Simulation summary

rev-vdW-DF2 predicts that the reaction AlH3Cl* → AlH3* + Cl* on Ru(0001) (remark: this method puts whole depositions too far uphill) has an energy of reaction with all species adsorbed separately of 0.31 eV.

DFT-r2SCAN predicts that an In atom (bonded to 5 O at 2.05 to 2.21 Å) in a-InGaZnO (In:Ga:Zn = 2:1:1) (undefected host, quenched structure no. 3) (remark: such values missed their lab check, which had only other elements; a learned potential made the glass) has a ¹¹⁵In NQCC (C_Q) of 292 MHz and an EFG tensor asymmetry of 0.76.

optB88-vdW//r2SCAN+rVV10 gives the reaction PH2(tBu) → PH(tBu)* + H* (PH2(tBu) = (tert-butyl)phosphine) on bare Si(100), with buckled dimers (p(2×2)) (1.18 nm² cell) (remark: r2SCAN+rVV10 missed its lab check on barriers; a lower path may exist) an E_TS − E_IS, with the adsorbed state as initial state (IS) of 0.53 eV and an E_TS − E(separated reactants) of -1.16 eV.

HSE06 ΔSCF on r2SCAN geometries gives an In atom (with a share of the trapped electrons; neighbours O at 2.11 and 2.18 Å; nearest metal In at 2.83 Å; 1.76 Å from the defect) at an O vacancy holding one H (charge -1; as H on metal; the missing O was bonded to 2 In and 1 Ga; nearest metals In at 1.8 Å, In at 2.1 Å, Ga at 2.1 Å, In at 3.7 Å and Ga at 3.7 Å) in amorphous indium gallium oxide with an atomic In:Ga ratio of 1:1 (remark: not checked against measurements; a learned potential made the glass; metals trap two of the electrons, and in HSE06 such forms are almost never as stable as charge +1; without the cell's charged background, about 0.2 eV higher per unit of positive charge) a XPS chemical shift ΔE_b of the In 3d level relative to its mean in the defect-free film of -0.34 eV.

DFT-r2SCAN predicts that an In atom (bonded to 5 O; 2.59 Å from the defect) at interstitial H (charge +1; as a hydroxyl; nearest metals Zn at 2.5 Å, Ga at 2.5 Å, In at 2.6 Å, In at 3.4 Å and In at 3.4 Å) in am-InGaZnO4 (remark: such values missed their lab check, which had only other elements; a learned potential made the glass) has a ¹¹⁵In NQCC (C_Q) of 240 MHz and an EFG tensor asymmetry of 0.17.

DD-r2SCAN predicts that Ni incorporated on the In sublattice in bixbyite indium(III) oxide [Ia-3] (6-coordinate In site, mean In–O bond length 2.18 Å, spin-only moments 0 μB (charge +1) and 1 μB (charge 0)) (remark: a lower electronic state was found; such barriers missed their lab check, and real ones can be far lower) has an electron capture barrier from Marcus theory (initial charge state +1) of 0.27 eV.

LAK on r2SCAN geometries predicts that a Zn atom (bonded to 4 O; 3.81 Å from the defect) at an O vacancy holding one H (charge -1; as H on metal; the missing O was bonded to 1 In and 2 Zn; nearest metals Zn at 1.9 Å, Zn at 2.3 Å, Zn at 2.9 Å, In at 2.9 Å and Zn at 3.3 Å) in a-InGaZnO (In:Ga:Zn = 1:1:2) (remark: such values missed their lab check; a learned potential made the glass; it may ionize in a larger cell; metals trap two of the electrons, and in HSE06 such forms are almost never as stable as charge +1; includes a lasting rearrangement of the glass; the sign means little, as η is near 1) has a ⁶⁷Zn C_Q of 20.1 MHz.

one-shot HSE06 on r2SCAN+rVV10 orbitals and geometries gives a freestanding rutile-type TiO2 (P42/mnm) nanosheet with (110) faces and a thickness of 4 cation layers (2×1 slab, coverage of 5 H2O per 38 Å² on each face) (remark: not checked against measurements; some molecules are loosely bound and turn easily; sensitive to the arrangement of H; the k-mesh can miss a band edge) an ionisation energy (mean of both faces) of 7.47 eV.

LC-ωPBE-D3(BJ)/SMD//B3LYP-D4 with no outer waters and a literature proton hydration energy predicts that H⁺ release from aqueous [CrCl2(H2O)4]⁺ to form dissolved [CrCl2(OH)(H2O)3] (remark: the same calculation in ωB97M-V/SMD missed its lab check; the method's mean absolute error on like measurements is 4.1 log units) has an ionisation constant pKa at 25 °C of 4.0.

r2SCAN+rVV10 predicts that Au6 cluster adsorbed on the bare WC(0001) surface with W termination (most stable isomer lying flat on the surface) has a smallest Au-Au separation within the cluster of 2.84 Å, a min. distance to a surface tungsten atom of 2.65 Å, a cluster charge by Bader (QTAIM) partitioning of -2.94 e, a Hirshfeld net spin population N↑ − N↓ of the cluster of 0.0 Bohr magnetons and an adhesion energy of the cluster to the support, without cluster relaxation energy (positive = attractive) of 14.30 eV.

r2SCAN-D4/SMD//B3LYP-D4 predicts that the aqueous cleavage of the Ti-N bond of Ti(NH2)3-NHTi(NH2)3 (a cluster model of a nitrogen-rich nitride of Ti) by H2O2 (keeping its O-O bond) (3 addl. explicit H2O, 1 M etchant, alt. path (not lowest found), ligand association at the metal first) (remark: this method missed its lab check; the metal has fewer neighbors than in many solids, so may react far more easily than its film; the metal may hold too few waters; ωB97M-V's barriers on metals are below measured ones; forms with a further bridge, which can be much lower, were left out) has a largest free energy barrier at 25 °C measured from the reactants or any preceding minimum of 52.5 kJ/mol.

DFT-PBEsol gives polar orthorhombic (Pca21) HfO2 with Sr on 3.12% of the cation sites and compensating vacancies on 1.56% of the O sites (+1% biaxially strained (001) film, disorder represented by a single Hf31SrO63 SQS, concerted polarization flip, polar and spacer layers exchanging roles) (remark: the same calculation in r2SCAN+rVV10 missed its lab check; real films switch at far lower fields) an intrinsic coercive field from max. dE/dP along the path, forward switching of 19.9 MV/cm and a homogeneous-switching coercive field from the path's steepest slope, backward of 15.8 MV/cm.